Computed values

Calculations on TiNiCoAl in P4mm (on the lattice of TiRhCoAl) with PBE yield a density of states within about 0.2 eV of the Fermi energy of 0.729 states/eV per atom, a mean carrier speed at the Fermi energy of 2.784 10⁵ m/s, a spin polarization around the Fermi energy of 13.33 %, a maximum local spin moment of 0.864 Bohr magnetons, an orientationally averaged unscreened plasma frequency of 3.806 eV and an intraband plasma energy for polarisation parallel to the basal plane of 4.019 eV.
With PBE, we obtain for Hf3V2N5 in R-3m (uniaxial strain ε = +2% along [0001]) (remark: doubtful) a density of states within about 0.2 eV of the Fermi energy of 0.588 states/eV per atom and a maximum local spin moment of 0.000 Bohr magnetons.
Calculations on Ge2SbGaTe5 in P3m1 (biaxially strained by +1.5% in the (0001) plane) with LDA (remark: doubtful) yield a density of states within about 0.2 eV of the Fermi energy of 0.223 states/eV per atom.
Calculations on Fe4CoPt2Ni in Cm (-2.25% biaxial strain in the (001) plane) with r2SCAN yield a density of states within about 0.2 eV of the Fermi energy of 0.690 states/eV per atom, a spin polarization around the Fermi energy of -61.36 % and a maximum local spin moment of 3.102 Bohr magnetons.
With PBEsol, we obtain for C15 Laves phase TaV2 (uniaxial strain ε = -1.6% along [111]) a density of states within about 0.2 eV of the Fermi energy of 1.263 states/eV per atom, an elastic strain energy of 0.948 meV per atom and a uniaxial stress (+ tensile, − compressive) of -1.722 GPa.
With r2SCAN, we obtain for TaNbC2 in R-3m a density of states within about 0.2 eV of the Fermi energy of 0.326 states/eV per atom and a mean carrier speed at the Fermi energy of 7.681 10⁵ m/s.
With PBE, we obtain for TaRu2Al in P4/mmm a density of states within about 0.2 eV of the Fermi energy of 0.238 states/eV per atom and a mean carrier speed at the Fermi energy of 4.499 10⁵ m/s.
With PBEsol, we obtain for Pt2GaBi in Pmmn (biaxially strained by -3% in the (001) plane) a density of states within about 0.2 eV of the Fermi energy of 0.391 states/eV per atom and an average in-plane stress (tensile positive) of -4.540 GPa.
With MS2, we obtain for palladium a density of states within about 0.2 eV of the Fermi energy of 1.926 states/eV per atom and a mean carrier speed at the Fermi energy of 3.090 10⁵ m/s.
Calculations on D019 Ti3In in P6_3/mmc with r2SCAN (remark: doubtful) yield a density of states within about 0.2 eV of the Fermi energy of 0.744 states/eV per atom.
With vdW-DF2, we obtain for BaAu5 in P6/mmm a density of states within about 0.2 eV of the Fermi energy of 0.437 states/eV per atom.
With PBE, we obtain for palladium pernitride in I4_1/amd a density of states within about 0.2 eV of the Fermi energy of 0.873 states/eV per atom.
With r2SCAN+D3(BJ), we obtain for Hf2CTe2 in I4/mmm (remark: doubtful) a density of states within about 0.2 eV of the Fermi energy of 0.138 states/eV per atom.
With r2SCAN, we obtain for CsCl-type PdIn (9 GPa) a density of states within about 0.2 eV of the Fermi energy of 0.291 states/eV per atom and a mean carrier speed at the Fermi energy of 11.62 10⁵ m/s.
With PBEsol, we obtain for TiSnS4 in C2/m (with the lattice vectors of HfSnS4) a density of states within about 0.2 eV of the Fermi energy of 0.191 states/eV per atom.
Calculations on La2CdGe in Amm2 with PBEsol yield a density of states within about 0.2 eV of the Fermi energy of 1.115 states/eV per atom and a mean carrier speed at the Fermi energy of 2.025 10⁵ m/s.
With PBE+D3, we obtain for BeHg2Zn in P2_1 (uniaxial strain ε = -1% along [001]) a density of states within about 0.2 eV of the Fermi energy of 0.277 states/eV per atom.
Calculations on Ca2Hg3Si in R-3m with revPBE yield a density of states within about 0.2 eV of the Fermi energy of 0.504 states/eV per atom.
With optB88-vdW, we obtain for ZrTi3Si4 in Pm (applied [100]–[010] shear of +5.4%) a density of states within about 0.2 eV of the Fermi energy of 0.325 states/eV per atom.
Calculations on IrCu3 in R-3m (with the lattice vectors of IrCo3) with PBEsol yield a density of states within about 0.2 eV of the Fermi energy of 0.562 states/eV per atom and a mean carrier speed at the Fermi energy of 4.805 10⁵ m/s.
With AM05, we obtain for Pt3Au in Pm-3m a density of states within about 0.2 eV of the Fermi energy of 1.013 states/eV per atom, a mean carrier speed at the Fermi energy of 4.138 10⁵ m/s, a Voigt–Reuss–Hill shear modulus of 62.71 GPa, a Young's modulus E in the Hill approximation of 173.5 GPa, a c11 of 295.3 GPa and a c12 of 225.4 GPa.
Calculations on CrNbCN in R3m (with the lattice vectors of TiNbCN) with PBEsol (remark: doubtful) yield a density of states within about 0.2 eV of the Fermi energy of 0.225 states/eV per atom and a spin polarization around the Fermi energy of -74.29 %.
Calculations on Ag2NiSn in Pm with LDA yield a density of states within about 0.2 eV of the Fermi energy of 0.437 states/eV per atom.
Calculations on Ni3Fe in R-3m (+1% (11-20) biaxial strain, out-of-plane dimension fixed) with PBEsol yield a density of states within about 0.2 eV of the Fermi energy of 1.218 states/eV per atom, a mean carrier speed at the Fermi energy of 2.672 10⁵ m/s, a spin polarization around the Fermi energy of -67.51 %, a maximum local spin moment of 2.471 Bohr magnetons, an elastic strain energy of 3.087 meV per atom and an average in-plane stress (tensile positive) of 4.898 GPa. In the lab, unstrained Ni3Fe (Pm-3m) shows an ordered moment of 3 μB (for Fe, ordered alloy, approximate value, neutron scattering).
Calculations on PtPdNi2Si4 in Pm (biaxially strained by +1.2% in the (001) plane) with r2SCAN yield a density of states within about 0.2 eV of the Fermi energy of 0.234 states/eV per atom, an elastic strain energy of 3.174 meV per atom and an average in-plane stress (tensile positive) of 3.274 GPa.
Calculations on rock-salt vanadium nitride in Fm-3m with PBEsol yield a density of states within about 0.2 eV of the Fermi energy of 0.835 states/eV per atom.
With PBE, we obtain for CuFeP in P-62m a density of states within about 0.2 eV of the Fermi energy of 0.514 states/eV per atom, a spin polarization around the Fermi energy of 7.08 % and a maximum local spin moment of 1.931 Bohr magnetons.
With PBEsol+U, we obtain for LaZnTl in P6_3/mmc a density of states within about 0.2 eV of the Fermi energy of 0.638 states/eV per atom.
With WC, we obtain for delta′-dititanium nitride in I4_1/amd (biaxially strained by +1.5% in the (001) plane) a density of states within about 0.2 eV of the Fermi energy of 0.478 states/eV per atom.
Calculations on Mo2Ga3 in P4/m (with the lattice vectors of Ta2Ga3) with PBEsol yield a density of states within about 0.2 eV of the Fermi energy of 0.844 states/eV per atom.
With optB86b-vdW, we obtain for rock-salt vanadium carbide in Fm-3m a density of states within about 0.2 eV of the Fermi energy of 0.566 states/eV per atom and a mean carrier speed at the Fermi energy of 4.646 10⁵ m/s.
With LDA (VWN), we obtain for Si3C in R3m (uniaxial strain ε = -3% along [0001]) a density of states within about 0.2 eV of the Fermi energy of 0.197 states/eV per atom and a mean carrier speed at the Fermi energy of 6.951 10⁵ m/s.